DFT results

## SiH₃SiHSiH₃–H bond-breaking step Si₃H₈* → SiH₃SiHSiH₃* + H* on Si-terminated Mo₃Si(110) with 3.0 CO nm⁻² preadsorbed, simulation cell of 1.35 nm² in the surface plane
rev-vdW-DF2 results
remark: this method missed its lab check on clean surfaces' barriers; an adsorbate has partly split
reverse activation barrier from the separately adsorbed products: 0.70 eV

## atomic iodine adsorbed on the Ru(0001) surface at a cyclopentadienyl precoverage of 1.9 nm⁻², simulation cell of 1.59 nm² in the surface plane
rev-vdW-DF2 results
remark: this method missed its lab check on clean surfaces
adsorption energy (negative values indicate binding): -3.54 eV

## β-Ga2O3 in C2/m, Fe on Ga's site next to Mg on Ga's site, charge +1, spin 3/2, on the Ga site with 6 O at a mean 2.00 Å and the Ga site with 6 O at a mean 2.00 Å, about C1 symmetry, nucleus: O with 1 Fe at 1.86 Å and 2 Ga at 1.89 to 1.91 Å, 1.86 Å from the atom with the most spin
r2SCAN on HSE06 geometries results
remark: the ground state is unsure
¹⁷O quadrupolar coupling constant CQ: 6.52 MHz
net spin within the atom's Voronoi cell: 0.079 electrons

## bilayer of GaSe-type In2SSe (Se-In-In-S from the bottom) on GaSe-type In2SSe (S-In-In-Se from the bottom) sliding from AbbA BaaB to AbbA CbbC stacking, stacking listed bottom to top, anions in uppercase
DFT (LDA) results
remark: not checked against measurements; the LDA lacks long-range dispersion
interlayer binding energy (in AbbA CbbC stacking): 10.00 meV/Å²

## amorphous oxide with a metal composition of In:Ga:Zn = 1:1:2, In atom (with a share of the trapped electrons; neighbours O at 2.14, 2.16, 2.18 and 2.32 Å; nearest metal Ga at 2.58 Å; 4.2 Å from the defect) at interstitial H (charge -1; as a hydroxyl; nearest metals Zn at 2.5 Å, Ga at 2.5 Å, Zn at 2.6 Å, Ga at 2.7 Å and Zn at 2.8 Å)
DFT-r2SCAN results
remark: such values missed their lab check, which had only other elements; a learned potential made the glass; metals trap two of the electrons, and in HSE06 such forms are almost never as stable as charge +1; includes a lasting rearrangement of the glass
C_Q(¹¹⁵In): 243 MHz
ηQ: 0.68

## WS2, recoiling W atom, 2H polytype, bonded to 6 S, 150-atom cell at 0 K, at r2SCAN+rVV10's lattice, kicked along [0.69 0.31 -1 -0.51], 31° from pointing at a bonded neighbour, on a line that passes 1.2 Å from the S atom 2.1 Å ahead, one trajectory after a recoil of 17.2 eV
PBEsol on r2SCAN geometries results
remark: not checked against measurements
stored energy of the relaxed damage: 9.24 eV

## H-terminated Si₀.₅Ge₀.₅(100)-(2×1) (one H per dimer atom), recoil ejection of GeH from the surface, kick 50° from the outward normal at a random open azimuth to the group GeH as a whole, which has 2 Ge-Ge and 1 Ge-Si bonds to the surface and whose Ge lies 1.45 Å below the highest atom, 1.22 nm² cell at 0 K
r2SCAN+rVV10 on r2SCAN geometries results
remark: not checked against measurements
neutral GeH removal energy at frozen geometry: 6.19 eV

## amorphous In-Ga-O with In:Ga = 1:5, O atom (bonded to 3 Ga; 3.92 Å from the defect) at interstitial H (charge -1; as a hydroxyl; nearest metals Ga at 2.5 Å, Ga at 2.6 Å, Ga at 2.8 Å, Ga at 3.0 Å and Ga at 3.2 Å)
DFT-r2SCAN results
remark: such values missed their lab check; a learned potential made the glass; metals trap two of the electrons, and in HSE06 such forms are almost never as stable as charge +1; includes a lasting rearrangement of the glass
¹⁷O quadrupole coupling C_Q (eQV_zz/h): 3.34 MHz
ηQ: 0.55

## monoclinic ZrO2 in P21/c, C on O's site, on the O site with 3 Zr neighbours at a mean 2.09 Å, net spin 0 μB at charge +4 and 1 μB at charge +3
DD-r2SCAN results
remark: it has rearranged away from the named sites; the host also self-traps holes; such values missed their lab check
luminescence band width at 0 K for capture of a hole by the defect with charge +3: 0.60 eV

## dissociation of adsorbed CO₂ into adsorbed CO and O on O-precovered Ir(211) (9.1 O atoms per nm²), simulation cell of 1.09 nm² in the surface plane
optB88-vdW//rev-vdW-DF2 results
remark: the same calculation in rev-vdW-DF2 missed its lab check on clean surfaces' barriers; the layer rearranges into a higher form than its reference, and a lower one may exist; the layer has a lower arrangement that the search missed; the search may have missed a lower arrangement of the layer
reverse activation barrier from the separately adsorbed products: 0.85 eV

## hafnon (HfO₄Si), substitutional Ti on the Hf site (TiHf), q = +1, S = 1/2, approximately C1 symmetry
r2SCAN on HSE06 geometries results
N↑ − N↓ summed over all Hf atoms: -0.02 electrons
N↑ − N↓ summed over all O atoms: 1.04 electrons
N↑ − N↓ summed over all Si atoms: -0.01 electrons
N↑ − N↓ summed over all Ti atoms: -0.01 electrons

## CH₂CCHC(CH₂)O* dissociation to CH₂C(O)CHCCH* + H* on the RuAl(110) surface exposing both Al and Ru
r2SCAN+rVV10//rev-vdW-DF2 results
remark: the same calculation in rev-vdW-DF2 missed its lab check; the slab's lower magnetic state isn't used
barrier height from the adsorbed reactant to the transition state: 0.19 eV

## F-43m BAs containing 5.7×10²⁰ cm⁻³ of Cd_B defects (1.56% of B sites), neutral dopants in a periodic supercell, undoped r2SCAN lattice parameters, without SOC
HSE06 on r2SCAN geometries results
remark: not checked against measurements; its carriers are neither clearly free nor bound
conduction-band shift ΔEc relative to the undoped crystal, aligned at the host cores: 0.031 eV
unfolded spectral weight of the conduction band minimum: 97 %
proportion of the CBM wavefunction residing on Cd: 0.9 %

## gas-phase addition MoO2(acac)2 + Si2H6 → MoO(SiH3O)(SiH3)(acac)2, acac: acetylacetonate
ωB97M-V//ωB97X-D3(BJ) results
remark: not checked against measurements; a lower saddle may exist
enthalpy of activation at 298 K (singlet pathway, from separated reactants): 164.8 kJ/mol

## reactant complex of the gas-phase abstraction Sc(Me-amd)3 + H → Sc(CH3NC(CH3)NCH2)(Me-amd)2 + H2, doublet; Me-amd: N,N'-dimethylacetamidinate
PBE0-D3(BJ)//ωB97X-D3(BJ) results
remark: not checked against measurements
relative enthalpy at 298 K (vs. separated reactants): -4.3 kJ/mol

## 2H-AlN, substitutional Zn on the Al site next to a N-site vacancy (ZnAl–VN), charge +1, spin 1/2, about Cs symmetry, nucleus: Al with 4 N at 1.88 to 1.91 Å, 2.99 Å from the atom with the most spin, mean of 2 alike
PBEsol on HSE06 geometries results
remark: the isotropic part lacks core polarization
²⁷Al isotropic hyperfine coupling constant: 6.79 MHz
axial part b of the aluminum-27 hyperfine interaction (A∥ = A_iso + 2b): 0.47 MHz

## gaseous Mo(CH2CHCHCH2)2(SiH3)2
ωB97X-D3(BJ) results
remark: a species has a lower, rearranged form
dipole moment: 2.37 D

## (2×1)-reconstructed Si(100) surface with each dimer atom capped by a single H, etch step (*Si)2SiI2 + HI(g) → (*Si)SiI3 + *SiH (HI breaking the Si-Si back bond; once the site has reacted with 1 HI), periodic slab with a lateral area of 1.18 nm²
r2SCAN+rVV10 results
remark: this method missed its lab check on barriers
ΔE‡ relative to the adsorbed reactants: 1.27 eV
saddle-point energy relative to the separated-reactant asymptote: 1.08 eV
reverse barrier height: 1.66 eV
overall energy barrier (largest rise from any state to a later one): 1.27 eV

## isolated slab with 5 metal-atom layers built from bulk ferroelectric Pca21 HfO₂ in the (111) orientation, [001] polar axis, nitrogen replacing surface oxygen, 1 × (2 N for 3 O) per face per 45 Å²
r2SCAN+rVV10 results
remark: not checked against measurements; includes the effect of the field from its faces' net charge
half the slab's total excess 2D stress along the 7.11 Å lattice vector (tensile positive): 3.93 N/m
half the slab's total excess 2D stress perpendicular to the 7.11 Å lattice vector (tensile positive): 1.40 N/m
absolute off-diagonal in-plane component of the excess stress tensor per face, with one axis along the 7.11 Å cell edge: 0.26 N/m

## Ge(100)-p(2×2) with tilted dimers and no adsorbates, reaction SiH2Cl2 → SiH2Cl* + Cl* (dissociative adsorption), 1.28 nm² slab cell
transition-state theory on rev-vdW-DF2//r2SCAN+rVV10 results
remark: r2SCAN+rVV10 missed its lab check on barriers; a barrierless path may exist
log10 of the rate coefficient in s⁻¹ for crossing the barrier out of the adsorbed state at 300 °C: 8.8
log10 of the rate coefficient in s⁻¹ for crossing the barrier out of the adsorbed state at 400 °C: 9.2

## Al₈As₇Sb in F4̄3m, #216, substitutional Er on the Al site (ErAl), ordered alloy, 16e site, 4 As neighbours at a mean 2.48 Å
DFT-r2SCAN results
Bader charge on Er for defect charge state q = 0: 1.74 e

## Ia-3 phase of In₂O₃ in which selenium substitutes for 6.25% of the indium atoms (1.9×10²¹ dopants per cm³), neutral dopant in a periodic supercell, site coordinated by 6 O, undoped r2SCAN lattice parameters, site symmetry 1, without SOC
HSE06 on r2SCAN geometries results
remark: this method missed its lab check; another form is close in energy, and other methods may prefer it
optical bandgap increase with EF raised rigidly in the undoped host bands to give the same electron count: 1.735 eV
optical mass m_opt of the unperturbed host bands filled to the same electron concentration: 0.440 mₑ
unscreened plasma frequency ħω_p (rigid-band model of the undoped host, same electron density): 2.45 eV

## surface AlH(CH₃)₂ splitting into AlH(CH₃) and CH₃, all adsorbed, on Al/Rh-terminated RhAl(110) precovered with 11.9 F per nm², simulation cell of 1.01 nm² in the surface plane
rev-vdW-DF2 results
remark: the layer has a lower arrangement that the search missed; the surface itself rearranges; may include a further rebuilding of the surface
aluminum-carbon distance in the activated complex (bond being broken): 2.52 Å
magnitude of the TS imaginary frequency with the slab atoms held fixed: 102 1/cm
net atomic Bader charges summed over the adsorbate in the transition state: 1.04 e
zero-point energy correction to the forward activation energy: -0.02 eV

## α-cristobalite SiO2(101) with 4.9 single silanols per nm², band of the rock of CH3 bonded to Si (the 3rd highest in wavenumber of 3 such; one mode per cell) at the reacting site before the step O-SiMe3* + GaMe3 → O-GaMe2* + SiMe4 (earlier: SiMe3(NMe2) binds at O-H and loses NMe2 as HNMe2), 1.6 nm² cell
DFT-PBEsol results
remark: such values missed their lab check in r2SCAN+rVV10; less sure, as it couples to atoms that were held
harmonic frequency: 640 1/cm

## AgCl(100) surface, reaction AgI* → Ag vacancy + AgI(g) at a top Ag atom (originally bonded to 4 Cl), lateral cell area of 1.81 nm²
HSE06-D3(BJ)//r2SCAN+rVV10 results
remark: not checked against measurements; the whole slab distorted, so it may not be the real surface
energy cost of releasing the etch product from the surface into the gas phase: 3.03 eV

## isolated slab with 6 metal-atom layers built from bulk P21/c Hf₀.₅Zr₀.₅O₂ in the (1̄11) orientation, Hf and Zr in alternate planes, bare, 2 In on Hf sites and 1 O vacancy per 44 Å² cell, dopants in the second cation layer
one-shot HSE06 on r2SCAN+rVV10 orbitals and geometries results
remark: not checked against measurements; includes a move of the O vacancy to the surface; the k-mesh can miss a band edge
depth of the valence band maximum below the vacuum level of the face near the dopants: 6.82 eV
VBM depth below the far-side vacuum level: 7.58 eV
surface electron affinity on the side of the slab closer to the dopants: 2.40 eV
electron affinity (E_vac − EC), far face: 3.15 eV
calculated E_gap (counting any surface states): 4.42 eV

## amorphous oxide with a metal composition of In:Ga:Zn = 3:1:1, In atom (bonded to 5 O at 2.10 to 2.17 Å), defect-free, melt-quenched sample 5
DFT-r2SCAN results
remark: such values missed their lab check, which had only other elements; a learned potential made the glass
C_Q(¹¹⁵In): 208 MHz
ηQ: 0.11

## a-Al₂O₃/a-InGaZnO₄ stack, O atom (bonded to 1 H at 0.97 Å and 1 Sn at 1.96 Å with an angle of 109°; bonded to the added H and Sn; 1.1 Å into the amorphous InGaZnO4 from the interface) at Sn on Ga's site with added H (charge +2; 1.1 Å into the amorphous InGaZnO4 from the interface) in a stack
HSE06 ΔSCF results
remark: atoms' shifts narrowly missed their lab check; one small model of the interface; includes a wider rearrangement of the stack
ΔBE (O 1s, same atom, with defect minus without): 1.40 eV

## zinc-blende AsGa in F4̄3m, #216, interstitial Ti atom (Tiᵢ), q = +1, S = 3/2, without phonon–carrier scattering, n_def = 1×10²⁰ cm⁻³
HSE06 (partly with r2SCAN force constants) + T-matrix and Boltzmann transport results
remark: the same calculation in r2SCAN missed its lab check on dopants that give free carriers; the defect's scattering is probably a little low; leaves out scattering by the defect's spin or reorientation
κph at T = 200 K: 44.2 W/(m K)
κph at T = 400 K: 23.9 W/(m K)
κph at T = 600 K: 16.4 W/(m K)

## ferroelectric LiO₃Ta in R3c, #161, substitutional Cd on the Li site (CdLi)
DD-RSH-CAM results
remark: not converged with the cell's size; this method missed its lab check
(+/0) defect level above the top of the valence band: 6.23 eV
(+/0) defect level below the bottom of the conduction band: 0.31 eV

## Ni₂Si (nickel silicide) in Pnma, #62, B diffusing interstitially
PBEsol on rescaled r2SCAN geometries results
remark: not checked against measurements; reaching this path from the most stable site may cost more
classical (100) in-plane migration barrier (no ZPE): 0.95 eV
ZPE-corrected (100) in-plane migration barrier (ZPE from r2SCAN): 0.93 eV

## amorphous oxide with a metal composition of In:Ga:Zn = 2:1:3, Ga atom (bonded to 4 O at 1.82 to 1.89 Å) (the lower in coupling of 2 such), defect-free, melt-quenched sample 3
HSE06 on r2SCAN geometries results
remark: such values missed their lab check; a learned potential made the glass
⁷¹Ga C_Q: -22.7 MHz